DFT results

Pb4Mg3S3Se4 in R3m, +3.38% shear strain between [11-20] and [0001] by LDA => calculated E_gap 0.19 eV
Mn2B in I4/mcm, at 8 GPa by vdW-DF-cx => N(E) within ~0.2 eV of EF 0.785 states/eV per atom
ZrTaMo4 in Cmmm, +1.2% shear strain between [010] and [001] by WC => N(E) within ~0.2 eV of EF 0.538 states/eV per atom
Heusler FeCo2Ge in Fm-3m by r2SCAN => elastic Debye temperature θD 499.7 K
MoMgPb2O6 in C2/m by WC => calculated Eg^dir 1.845 eV
MnCo2In3 in P4/mmm by rVV10 => net magnetization 0.67 Bohr magnetons per atom
Sn3TiS7Te in P3m1 by SOGGA => N(E) within ~0.4 eV of EF 0.295 states/eV per atom
C10H6Cl2N2S2 in P-1, at 4 GPa by SCAN+rVV10 => directionally averaged hole effective mass (harmonic mean) 3.196 m0